Compound & System & Theory & Remark & Length of the shortest hafnium–oxygen bond [Å] & Maximum bond distance r_max(Hf–O) [Å] & Hf(surface)-Cl(adsorbate) bond distance [Å] \\
\hline
clean m-HfO2(001) & surface Hf atom (bonded to 6 O, and to Cl of the adsorbate; 1.2 Å below the adsorbate-free surface's top heavy atom; one of 2 alike) beside reacted BCl3 (split into BCl2 (on Hf and O) and Cl (on Hf)), areal coverage of 0.95 per square nanometer & r2SCAN+rVV10 & the surface is metastable, as it has a lower form; other products may be lower & 1.95 & 2.24 & 3.08 \\